Within r2SCAN+rVV10, the francium antimonide Fr3Sb in Fm-3m is found to have an electron effective mass of 0.13 m_e.